Computed values

monoclinic As2Se3 (space group P21/c)
functional: HSE06+D3(BJ)
lowest zone-centre optic mode frequency (negative when imaginary): 25.48 1/cm

Ba2LaSbO6 (space group Fm-3m)
functional: DFT (PBEsol)
lowest zone-centre optic mode frequency (negative when imaginary): -123.2 1/cm
average high-frequency dielectric constant: 4.389
directionally averaged long-wavelength refractive index: 2.095
birefringence Δn (ne − no): 0.000

PtAl intermetallic (space group Pmmn)
functional: EAM (force field)
remark: doubtful: it relaxed to a cell whose proportions differ from the given one's by over 8%
lowest zone-centre optic mode frequency (negative when imaginary): 82.32 1/cm

NiAs-type CuSn, (101̄0)-plane biaxial strain: -2.4%
functional: HSE03
lowest zone-centre optic mode frequency (negative when imaginary): 110.1 1/cm

ordered In₀.₅Ga₀.₅S₀.₅Te₀.₅ (space group P3̄m1)
functional: BEEF-vdW
lowest zone-centre optic mode frequency (negative when imaginary): 16.94 1/cm

barium gold silicide (BaAu₃Si) (space group Pm3̄m)
functional: DFT (PBEsol)
lowest zone-centre optic mode frequency (negative when imaginary): -83.64 1/cm

ordered Hg₀.₈Mg₀.₂S (space group R3m)
functional: PET-MAD-S 1.6 (machine-learned potential)
lowest zone-centre optic mode frequency (negative when imaginary): 18.25 1/cm
average lattice thermal conductivity at 300 K: 1.195 W m-1 K-1
300 K lattice thermal conductivity (LTC) transverse to the c axis: 1.495 W m-1 K-1
lattice contribution to the c-axis thermal conductivity at 300 K: 0.595 W m-1 K-1
average κL at 300 K (isotopically pure): 1.211 W m-1 K-1

scandium(III) sulfide (space group Immm), at the lattice parameters of Sc₂Se₃
functional: PET-OMAD-S (machine-learned potential)
lowest zone-centre optic mode frequency (negative when imaginary): 85.12 1/cm

Bi3SbS3Te3 (space group Pm)
functional: rVV10
lowest zone-centre optic mode frequency (negative when imaginary): -41.25 1/cm

ordered PbSi₀.₅Ge₁.₅ (space group Cm), pressure: 2 GPa
functional: PET-OMat-S (machine-learned potential)
lowest zone-centre optic mode frequency (negative when imaginary): 32.24 1/cm

BaP2O6 (space group P-31m), on the lattice of RaP2O6
functional: r²SCAN+D4
lowest zone-centre optic mode frequency (negative when imaginary): 90.42 1/cm
average high-frequency dielectric constant: 3.070
directionally averaged long-wavelength refractive index: 1.752
birefringence Δn (ne − no): 0.017
observed: unstrained BaP2O6 (amorphous): refractive index 1.5899 (at 546.1 nm)

barium rhodium antimonide (BaRh₂Sb₂) (space group I4/mmm)
functional: HISS
lowest zone-centre optic mode frequency (negative when imaginary): 79.82 1/cm

calcium peroxide (space group Cmcm), at the lattice parameters of SrO₂
functional: PET-OMat-S (machine-learned potential)
lowest zone-centre optic mode frequency (negative when imaginary): 70.55 1/cm

ZnHgTi2O6 (space group R3), +1.2% uniaxial strain along [0001]
functional: DFT (PBEsol)
lowest zone-centre optic mode frequency (negative when imaginary): 83.03 1/cm
average high-frequency dielectric constant: 6.530
directionally averaged long-wavelength refractive index: 2.555
birefringence Δn (ne − no): -0.169

Al3PAs2 (space group Imm2), at 4 GPa
functional: DFT (PBEsol)
lowest zone-centre optic mode frequency (negative when imaginary): 84.99 1/cm
average lattice thermal conductivity at 300 K: 41.76 W m-1 K-1
average κL at 300 K (isotopically pure): 41.76 W m-1 K-1

Cu2O (space group Pn-3m), +4.5% shear strain between [110] and [001]
functional: DFT (PBEsol)
lowest zone-centre optic mode frequency (negative when imaginary): 65.48 1/cm

Zr₂Ni₂Sn intermetallic (space group Cmmm)
functional: HISS
lowest zone-centre optic mode frequency (negative when imaginary): 95.43 1/cm

SrMoS4 (space group I41/a)
functional: r²SCAN+D3(BJ)-ATM
lowest zone-centre optic mode frequency (negative when imaginary): 27.15 1/cm

Mg2ScSn (space group P4/mmm)
functional: HSE06 hybrid DFT
lowest zone-centre optic mode frequency (negative when imaginary): 143.8 1/cm

TaTiMo2 (space group C2/m)
functional: DFT (PBEsol)
lowest zone-centre optic mode frequency (negative when imaginary): 138.3 1/cm
λ: 0.698
electronic mean free path ℓ at 300 K: 4.608 nm

Lu2Pb2O7 (space group Fd-3m), on the lattice of Lu2Sn2O7
functional: DFT (PBEsol)
lowest zone-centre optic mode frequency (negative when imaginary): 69.59 1/cm
birefringence Δn (ne − no): 0.000

ordered Sn₀.₁Ge₀.₃Si₀.₆ (space group I4̄m2), uniaxial strain ∥ [110]: -3%, transverse dimensions constant
functional: PET-MAD-S 1.6 (machine-learned potential)
lowest zone-centre optic mode frequency (negative when imaginary): 66.32 1/cm

Ba2IrO4 (space group I4/mmm), +1% biaxial strain in the (110) plane
functional: DFT (PBEsol)
lowest zone-centre optic mode frequency (negative when imaginary): 89.39 1/cm

molybdenum trisulfide (space group Imma), (001)-plane biaxial strain: -2%
functional: CHGNet 0.3.0 (machine-learned potential)
lowest zone-centre optic mode frequency (negative when imaginary): -256.1 1/cm

La2CoSn (space group R3m)
functional: HSE06 hybrid DFT
lowest zone-centre optic mode frequency (negative when imaginary): 101.0 1/cm

TaNb₆In intermetallic (space group Pm3̄)
functional: SOGGA11
lowest zone-centre optic mode frequency (negative when imaginary): 73.00 1/cm

rubidium potassium thallium iodide (Rb₂KTlI₄) (space group P2/m)
functional: r2SCAN meta-GGA
lowest zone-centre optic mode frequency (negative when imaginary): 23.41 1/cm
average high-frequency dielectric constant: 3.127
directionally averaged long-wavelength refractive index: 1.768

Al₂Cu₂NiRhTa₂ (space group P4̄m2)
functional: PET-OMat-S (machine-learned potential)
lowest zone-centre optic mode frequency (negative when imaginary): 55.71 1/cm

AsBGaN (space group P6̄m2), pressure: 0.5 GPa
functional: r²SCAN+D3(BJ)
lowest zone-centre optic mode frequency (negative when imaginary): 26.14 1/cm

lithium rhodium sulfide (LiRhS₂) (space group P3̄m1)
functional: r²SCAN+D3(BJ)-ATM
lowest zone-centre optic mode frequency (negative when imaginary): 191.4 1/cm

AlCHf₂ (space group R3m)
functional: MACE-MPA-0 (machine-learned potential)
lowest zone-centre optic mode frequency (negative when imaginary): 119.8 1/cm

copper tin telluride (Cu₃SnTe₄) (space group I4̄2m)
functional: r2SCAN meta-GGA
lowest zone-centre optic mode frequency (negative when imaginary): 58.97 1/cm